Calculated properties

HfOS (space group P213) was studied in DFT-PBEsol, where its hole effective mass (harmonic mean over directions) equals 0.580 m0.
Within DFT-PBE, Ge3Si5 (space group Pm, No. 6) is found to have a hole effective mass (harmonic mean over directions) of 0.165 m0.
Within PBEsol+D3(BJ), AlB3N4 (space group Imm2) (at 1.5 GPa) (remark: doubtful) is found to have a hole effective mass (harmonic mean over directions) of 1.116 m0.
Within DFT-PBEsol, La5ScO9 (space group R3) (remark: doubtful) is found to have a hole effective mass (harmonic mean over directions) of 5.556 m0.
Hf2ZrS6 (hafnium zirconium sulfide) (space group R-3, No. 148) (under biaxial strain of +1.5% in the (0001) plane) was studied in DFT-PBE, where its hole effective mass (harmonic mean over directions) equals 0.687 m0.
Within DFT (LDA), Zn5S3Se2 (space group R3m) (-1.2% uniaxial strain along [1-100]) is found to have a hole effective mass (harmonic mean over directions) of 0.343 m0, a strain-induced change in total energy of 0.910 meV/atom and a uniaxial tensile stress (negative in compression) of -1.089 GPa.
Within rev-vdW-DF2, WMoSe4 (tungsten molybdenum selenide) (space group P-6m2, No. 187) ((0001) biaxial strain, ε_∥ = +2.4%, ε_⊥ = 0) is found to have a hole effective mass (harmonic mean over directions) of 0.847 m0, a strain-induced change in total energy of 15.81 meV/atom and a mean in-plane stress σ_∥ (positive = tensile) of 4.807 GPa.
Cu2Se (copper selenide) (space group Pn-3m, No. 224) was studied in PBE+U (remark: doubtful), where its hole effective mass (harmonic mean over directions) equals 2.683 m0. As measured, Cu2Se (phase not stated) has a hole mass of 0.5 m_e (300 K, approximate).
Cu2InScO4 (space group P-3m1) was studied in DFT-PBE (remark: doubtful), where its hole effective mass (harmonic mean over directions) equals 2.898 m0, its stiffness matrix element C12 equals 66.82 GPa and its stiffness matrix element C33 equals 330.7 GPa.
Within DFT-PBE, BiSb3Zr4O14 (space group R-3m) is found to have a hole effective mass (harmonic mean over directions) of 2.134 m0.
Within DFT-PBEsol, Al3P2As (space group P3m1) is found to have a hole effective mass (harmonic mean over directions) of 0.307 m0, a Voigt–Reuss–Hill shear modulus of 43.63 GPa, a Young's modulus (Voigt–Reuss–Hill average) of 111.1 GPa, a stiffness matrix element C11 of 148.7 GPa and a stiffness matrix element C12 of 52.95 GPa.
GeSc2Se2Te2 (space group I-4m2) (+1.5% uniaxial strain along [100]) was studied in DFT-r2SCAN, where its hole effective mass (harmonic mean over directions) equals 0.426 m0, its strain-induced change in total energy equals 2.154 meV/atom and its uniaxial tensile stress (negative in compression) equals 1.747 GPa.
Sc2AlN3 (scandium aluminum nitride) (space group Immm, No. 71) was studied in AM05, where its hole effective mass (harmonic mean over directions) equals 0.393 m0.
ScInAl2N4 (scandium indium aluminum nitride) (space group P3m1, No. 156) (under biaxial strain of -1.5% in the (11-20) plane) was studied in DFT-PBE, where its hole effective mass (harmonic mean over directions) equals 0.745 m0, its strain-induced change in total energy equals 5.040 meV/atom and its mean in-plane stress σ_∥ (positive = tensile) equals -4.093 GPa.
Ga6AlSb7 (gallium aluminum antimonide) (space group Imm2, No. 44) was studied in DFT (LDA), where its hole effective mass (harmonic mean over directions) equals 0.050 m0.
Within DFT-PBE, Y3Sc2AlN6 (yttrium scandium aluminum nitride) (space group P3m1, No. 156) (remark: doubtful: the gap is so narrow that the bands may be inverted) is found to have a hole effective mass (harmonic mean over directions) of 0.408 m0.